DFT results

monoclinic cesium tungstate (Cs2WO4) (C2/m), (11-1) face by r2SCAN+rVV10 => surface energy 0.32 J/m²
ScNi5 (F-43m) by r²SCAN => formation energy -0.23 eV per atom
CuHg8Cd3Te12 (P1) by r2SCAN+rVV10 => bulk modulus 44 GPa
monoclinic GeW2O8(100) slab (P2/c) by r²SCAN (remark: perhaps lowered by a distortion) => surface energy 0.56 J/m²